DFT results

1. the gas-phase ligand exchange TiBr4 + AlI3 → TiBr3I + AlBrI2: ωB97X-D3(BJ) Ti-I distance (new bond, first product) 2.49 Å, MBO(Ti–I) for the new bond in the first product 1.33, Hirshfeld atomic charge of titanium in product 1 0.27 e, distance between the newly bonded Al and Br atoms in the second product 2.23 Å, Mayer bond index for the Al-Br bond formed in the second product 1.26, Hirshfeld charge at the Al center of the second product 0.38 e
2. OH- and NH-terminated β-Si3N4(0001) (6.0 OH/nm², 6.0 NH/nm²), tricarbonyl(trimethylenemethane)ruthenium adsorbed, 1.50 nm² supercell: r²SCAN+rVV10 (remark: the slab has a lower form) shortest adsorbate–surface O–H distance (O of the adsorbate, H of the surface) 2.45 Å, adsorbate net charge from Bader analysis -0.01 e
3. free-standing pristine h-BN monolayer with one V adatom: r²SCAN+rVV10 (remark: not checked against measurements; assumes that the spin changes freely) penetration barrier through the sheet from the landing site 5.03 eV
4. Al2O3/Si(001), Si atom (bonded to 2 O at 1.59 to 1.73 Å and 2 Si at 2.39 to 2.42 Å; 0.3 Å into the Si from the interface) in a stack: r²SCAN ΔSCF on HSE06 geometries (remark: atoms' shifts narrowly missed their lab check; one small model of the interface; the frozen core made Si's shifts 12% too large in test molecules) Si 2p core-electron binding energy shift (ΔCEBE), with the average inside the silicon set to zero 1.82 eV
5. amorphous Al2O3 with 7.2 OH per nm², band of the symmetric Si-C stretch of CH3 bonded to Si (mixed with the motion of the slab's own bonds; rock of CH3 bonded to Si; one mode per cell) at the reacting site after the step O-H* + SiMe3(NMe2) → O-SiMe3* + HNMe2, 1.1 nm² cell: r²SCAN+rVV10 (remark: such values missed their lab check in r2SCAN+rVV10; one small patch, and a learned potential made the glass; the product may have lower forms) harmonic wavenumber 653 cm^-1, harmonic wavenumber after deuteration (H → D) 583 cm^-1
6. tantalum at a Σ13 (510)[001] symmetrical tilt grain boundary in body-centered cubic molybdenum, substitutional at Mo site, 1.32 solute atoms/nm²: r²SCAN + Landauer transport (remark: this method missed its lab check on pure metals' clean boundaries; may not be converged) additional specific resistance due to the solute 0.005 fΩ m², RA 0.593 fΩ m², mean electron reflection probability 42.3 %, Landauer–Büttiker conductance per unit area 0.7127 ×10¹⁵ S/m²
7. wurtzite gallium(III) nitride (space group P6_3mc), Pb(Ga), ground-state structure at each charge state q: DD-r²SCAN (remark: not checked against measurements) (0/-) acceptor level above the valence band 3.35 eV, pressure dependence of the (0/-1) level above EV, d(ET − EV)/dP 18 meV/GPa, pressure coefficient of EC − ε(0/-1) 20 meV/GPa
8. F_O in an amorphous-SiO2 stack between Ru(0001) electrodes carrying 1.1×10¹⁴ additional O per cm², 7.2 angstrom from the electrode's outer atomic plane at interface no. 1, inside non-crystalline SiO2, bonding partners 2 Si, 10.5×10¹³ per square centimetre: LAK (remark: one site in one model) stable charge state for EF at the electrode Fermi level 0.00 e, number of electrons the electrode gains from the defect, from Bader analysis 0.02, Bader charge on F -0.88 e
9. LuNi2Ge2 (space group I4/mmm): TASK (remark: not checked against measurements) AFS (sum of spin-up and spin-down) 28.4 Å⁻², ⟨vF⟩ 5.88 ×10⁵ m/s, density of states at the Fermi level 0.564 states/(eV atom)
10. oxidative attack by peroxyacetic acid on the Si–H bond of Si(OH)3-H in aqueous medium, 1 M etchant, +3 explicit H2O, multi-step oxidation: ωB97M-V/SMD//B3LYP-D4 (remark: this method missed its lab check) electronic energy of the reactant complex relative to the isolated reactants -51.5 kJ/mol, electronic energy of the first transition structure (Si–O formation accompanied by H transfer) measured from the reactants at infinite separation 10.6 kJ/mol, ΔE_elec of the first intermediate (adduct) vs. separated reactants -3.0 kJ/mol, ΔE(TS2, 2 H transfers) relative to separated reactants 3.1 kJ/mol, electronic energy change on forming the second intermediate (an adduct) from the isolated reactants -16.5 kJ/mol, relative electronic energy of the product complex (separated reactants set to zero) -504.0 kJ/mol
11. single Ga vacancy in a freestanding GaTe monolayer: r²SCAN+rVV10 (remark: a further charge may be stable) stable charge state at midgap Fermi level -1 e
12. rs-AlN with 25 cation% Mg and 25 cation% Si, no applied stress, one SQS realization with cell contents Al24Mg12Si12N48: r2SCAN (remark: not checked against measurements) lattice parameter a 4.061 Å
13. Ta2N (space group P-31m), Co on N's site, the lowest of the inequivalent sites, rich limits set by the pure elements or spontaneous vacancies, ignoring other compounds: r2SCAN (remark: not checked against measurements) E_sol(Co), Ta-rich, μ_Co = E_bulk(Co) 2.77 eV, E_sol(Co), N-rich, μ_Co = E_bulk(Co) 5.85 eV
14. a free-standing (010) film of 4 cation layers cut from polar orthorhombic (Pca21) HfO2, polar axis c, bare: one-shot HSE06 on r²SCAN+rVV10 orbitals and geometries (remark: not checked against measurements) total energy of the corresponding bulk phase relative to the bulk m-phase (P21/c) 71.9 meV per cation
15. a-InGaZnO (In:Ga:Zn = 2:1:1), O atom (bonded to 2 In, 1 Ga and 1 Zn; 3.49 Å from the defect) at an O vacancy (charge +2; the missing O was bonded to 2 Ga and 1 Zn; nearest metals Zn at 2.0 Å, Ga at 2.2 Å, Ga at 2.3 Å, Ga at 2.5 Å and Ga at 3.3 Å): r2SCAN (remark: such values missed their lab check; a learned potential made the glass) ¹⁷O quadrupolar coupling constant C_Q 2.26 MHz, η (EFG) 0.45
16. gaseous SiOF⁺, singlet, cation of: fluorooxosilicon: ωB97X-D3(BJ) Hirshfeld charge on Si 1.23 e, Hirshfeld charge on O -0.22 e, Hirshfeld charge on F -0.02 e
17. vacancy-compensated Al-doped Pca2₁ ZrO2, Al on 18.8% of cation sites and vacancies on 4.69% of O sites, no applied stress, one SQS realization with cell contents Zr26Al6O61: r2SCAN (remark: not checked against measurements; the polar phase is strongly distorted) lattice parameter a 5.231 Å, unit-cell edge b 5.018 Å, lattice parameter c 5.064 Å
18. a-InGaZnO (In:Ga:Zn = 10:1:1), H atom (of a hydroxyl; nearest O at 0.969 and 2.30 Å; its O has In at 2.15 Å (which has 6 O), In at 2.27 Å (5 O), In at 2.48 Å (6 O)) at interstitial H (charge -1; as a hydroxyl; nearest metals In at 2.6 Å, Ga at 2.7 Å, In at 2.7 Å, In at 2.7 Å and In at 2.8 Å): LAK on r²SCAN geometries (remark: such values missed their lab check, which had only other elements; a learned potential made the glass; it may ionize in a larger cell; metals trap two of the electrons, and in HSE06 such forms are almost never as stable as charge +1) ²H quadrupolar coupling constant (C_Q) 0.291 MHz, η (EFG) 0.06
19. vanadium disilicide (VSi2) (space group P6_222), vacancies created by randomly removing V atoms, concentration 10% on the vanadium sublattice, 3.2 per 100 sites overall, frozen ions, orientationally averaged: r²SCAN + Kubo-Greenwood on PBEsol geometries (remark: not checked against measurements; the host has few or slow carriers, so it may be off severalfold) residual electrical resistivity 198 μΩ·cm, ratio of residual resistivity ρ0 to defect content 62 μΩ cm per % of sites
20. rocksalt titanium mononitride: PBEsol (remark: not checked against measurements) G/A (ballistic) across (001) 1.13 ×10¹⁵ S/m², G/A (ballistic) across (110) 1.27 ×10¹⁵ S/m², G/A (ballistic) across (111) 1.33 ×10¹⁵ S/m², mean ballistic G/A, averaged over all planes 1.26 ×10¹⁵ S/m²
21. an isolated pair of neutral P and Ta atoms, lowest electronic state found, classical scattering by the repulsive part of the potential, Ta striking P at rest, by laboratory energy: scalar-relativistic r²SCAN (remark: not checked against measurements) nuclear stopping cross-section εn at an incident energy of 684 eV 678 eV Å², nuclear stopping cross-section εn at an incident energy of 2053 eV 1260 eV Å², nuclear stopping cross-section εn at an incident energy of 6842 eV 2180 eV Å², nuclear stopping cross-section εn at an incident energy of 20526 eV 3360 eV Å²
22. gaseous Mo(NtBu)Br, name: bromo(tert-butylimido)molybdenum: ωB97M-V//ωB97X-D3(BJ) contribution of molybdenum 4d atomic orbitals to the molecular orbital that loses an electron on vertical ionization 42 %, contribution of molybdenum 5s atomic orbitals to the molecular orbital that loses an electron on vertical ionization 42 %, contribution of nitrogen 2p atomic orbitals to the molecular orbital that loses an electron on vertical ionization 7 %, weight of the vertical-ionisation hole orbital outside the span of the occupied free-atom shells 5 %, root-mean-square radius of the orbital emptied on vertical ionisation 1.7 Å
23. adsorbate cyclo[CH2CH2CH2CHCH] on an Al3Sc(111) slab with Al and Sc both in the terminating layer: rev-vdW-DF2 closest C(ads)–Al(surf) contact 2.12 Å, closest C(ads)–Sc(surf) contact 2.37 Å, closest H(ads)–Sc(surf) contact 2.29 Å, max. C-C bond length (adsorbate) 1.57 Å
24. (111) face of silicon with one hydrogen atom chemisorbed on each outermost atom, cell's unreacted Si-H bonds (8, held in place) around the step Si-H* + HfCl4 → Si-HfCl3* + HCl, cell area 1.2 nm²: PBEsol Born charges (remark: not checked against measurements; the product may have lower forms; rough, from few k-points) total integrated IR intensity of their stretching bands after the step (out-of-plane polarization) 46 km/mol